The band of the bend of OH bonded to Mo and Zn (mixed with the Mo-O stretch of OH bonded to Mo and Zn; the lower in wavenumber of 2 such; one mode per cell) at the reacting site after the step O-H* + MoO2Cl2 → O-MoO2Cl* + HCl on hydroxylated wurtzite ZnO(0001) surface at a bridging OH coverage of 5.6 nm⁻² (cell area 1.1 nm²) was studied in PBEsol (remark: not checked against measurements; the slab has an unscreened polarization field; the product may have lower forms; rough, from few k-points), where its absolute IR intensity A per cell (E ∥ surface, both directions summed) equals 66 km/mol. The band of the C-C stretch of CH bonded to two C (mixed with the bend of CH bonded to two C; 2 modes per cell) at the reacting site after the step Si-H* + Ir(acac)3 → Si-Ir(acac)2* + Hacac on H-passivated Si(100)-2×1 surface made up of H–Si–Si–H dimers (cell area 1.2 nm²) was studied in PBEsol (remark: not checked against measurements; the product may have lower forms), where its IR band intensity per simulation cell (electric field along the surface normal) equals 1.0 km/mol. Within PBEsol, the band of the rock of CH3 bonded to N (mixed with the antisymmetric N-C stretch of CH3 bonded to N; the 4th highest in wavenumber of 4 such; one mode per cell) at the reacting site after the step SiMe3(NMe2) → SiMe3* + NMe2* on clean low-quartz SiO2(0001) terminated by siloxane bridges (cell area 1.4 nm²) (remark: not checked against measurements; the product may have lower forms) is found to have an IR band intensity per simulation cell (electric field along the surface normal) of 0.0 km/mol. The band of the antisymmetric Al-N stretch of N bonded to three Al and Hf (the 3rd highest in wavenumber of 3 such; one mode per cell) at the reacting site after the step Hf(NMe2)4 → Hf(NMe2)3* + NMe2* on clean AlN(10-10) (cell area 0.9 nm²) was studied in HSE06-D3(BJ) (remark: not checked against measurements; this method's intensities are noisy here, and weak ones by twofold or more; the product may have lower forms), where its IR band intensity per simulation cell (electric field along the surface normal) equals 2.2 km/mol.